Within r²SCAN, Fe₄AlGe (P3m1, No. 156) (element: N) is found to have an avg. E_bind per interstitial N atom of -0.08 eV, a relative volume change on filling with nitrogen of 9.9 %, a decomposition energy after filling with nitrogen (negative if stable) of 484 meV per atom and a magnitude of ΔV per incorporated N atom of 7.29 Å³.